Calculated properties

Compound, Space group, Case, Method, Remark, Result
monoclinic Bi2AlS4I, C2/m, (001) plane strained biaxially by +1%, PBEsol, -, median ħω of optical transitions 3.745 eV; ΔE vs. the undeformed cell 1.211 meV per atom; mean in-plane stress (negative in compression) 0.796 GPa
PbGe3Te4, R3m, at 1 GPa, BEEF-vdW, -, median ħω of optical transitions 2.153 eV
rhombohedral BaSiF6 (barium fluosilicate), R-3, -, PBEsol, doubtful: two programs disagree under PBEsol, median ħω of optical transitions 16.89 eV
Kr, Fm-3m, -, HSE06+BSE, -, median ħω of optical transitions 10.10 eV
monoclinic TiGeO4, C2/m, "C2/m ordering, 75% unlike pairs", r²SCAN, -, median ħω of optical transitions 7.356 eV; energy per atom referenced to the C2/m-ordered phase with 25% unlike pairs -10.36 meV per atom
cubic SiBr4 (silicon(IV) bromide), I-43m, -, HSE06+BSE, -, median ħω of optical transitions 8.436 eV
tetragonal ordered AlP0.4As0.6, I-4m2, under 1 GPa pressure, PBEsol, -, median ħω of optical transitions 4.484 eV
Te2O2SeS, Pm, "+2% biaxial strain in the (001) plane, other dimensions held", HSE06+BSE, -, median ħω of optical transitions 4.101 eV
monoclinic PbTiGeO5, C2/c, under 8 GPa pressure, r²SCAN, -, median ħω of optical transitions 6.822 eV
BiSeBr, P3m1, -, OFR2, -, median ħω of optical transitions 3.881 eV
rocksaline MgMoN2, -, under +3% shear between [11-20] and [0001], HSE06+BSE, -, median ħω of optical transitions 4.520 eV
cubic As4GeS8, F-43m, under 4.5 GPa pressure, r²SCAN, -, median ħω of optical transitions 3.933 eV
P4Se2S3, C2/c, -, rev-vdW-DF2, -, median ħω of optical transitions 3.436 eV
rhombohedral Ti2PtNiSi2, R3m, under uniaxial strain of +2.4% in the [11-20] direction, HSE06, doubtful: the result may have an error that comes from the set-up or the analysis, median ħω of optical transitions 3.424 eV
ZnGa2S2TeSe, P1, +1.6% uniaxial strain along [001], r²SCAN, -, median ħω of optical transitions 5.520 eV; ΔE vs. the undeformed cell 1.441 meV per atom; uniaxial stress (tension positive) 1.264 GPa
alpha-quartz silicon(IV) oxide, P3_221, under +2.4% shear between [11-20] and [0001], HLE17, -, median ħω of optical transitions 14.83 eV
tetragonal Cu2BiScSe4, I-42m, -, r²SCAN, -, median ħω of optical transitions 3.128 eV
tetragonal Y2SiCrO8, I-4, under 6 GPa pressure, mTASK, -, median ħω of optical transitions 5.849 eV
monoclinic PdTeO3, P2_1/m, (001) plane strained biaxially by +2%, rev-vdW-DF2, -, median ħω of optical transitions 4.369 eV; ΔE vs. the undeformed cell 1.289 meV per atom; mean in-plane stress (negative in compression) 0.810 GPa
trigonal HfZrSi2C4, P3m1, "(0001)-plane biaxial strain: +4.5%, cell clamped out of plane", PBEsol, -, median ħω of optical transitions 3.718 eV; ΔE vs. the undeformed cell 57.84 meV per atom; mean in-plane stress (negative in compression) 14.41 GPa
Bi2LaAlO6, R3, -, r²SCAN+rVV10, -, median ħω of optical transitions 6.567 eV
monoclinic SO3 (sulfur(VI) oxide), P2_1/c, (001) plane strained biaxially by +2%, rev-vdW-DF2, -, median ħω of optical transitions 10.08 eV; ΔE vs. the undeformed cell 0.754 meV per atom; mean in-plane stress (negative in compression) 0.862 GPa
cubic LaYO3 (lanthanum yttriate), Pm-3m, -, r²SCAN, -, median ħω of optical transitions 6.369 eV
monoclinic NiN4H6O4, C2/m, under 4 GPa pressure, rev-vdW-DF2, -, median ħω of optical transitions 5.038 eV
trigonal MgZn7S7Se, P3m1, fixed CdZn7S7Se cell, PBEsol, -, median ħω of optical transitions 6.044 eV
RbAgSiCl6, P312, at 2 GPa, PBEsol, -, median ħω of optical transitions 9.112 eV
monoclinic Mg3Al2P4, C2/c, under 3 GPa pressure, mTASK, -, median ħω of optical transitions 6.290 eV
cubic zinc dioxide, -, "uniaxial strain ∥ [110]: +3%, transverse dimensions constant", r²SCAN, -, median ħω of optical transitions 9.798 eV; ΔE vs. the undeformed cell 6.402 meV per atom; uniaxial stress (tension positive) 7.072 GPa
hexagonal SnS2 (stannic sulfide), P-6m2, -, rev-vdW-DF2, -, median ħω of optical transitions 4.793 eV
monoclinic Cu3AgZn2Si2Te8, C2, -, PBEsol, -, median ħω of optical transitions 3.032 eV
monoclinic CaNbVO6, Cm, under +3% shear between [010] and [100], Hartree-Fock, -, median ħω of optical transitions 17.75 eV
2H delafossite silver aluminium oxide, -, (11-20) plane strained biaxially by +1.2%, HSE06+BSE, -, median ħω of optical transitions 5.189 eV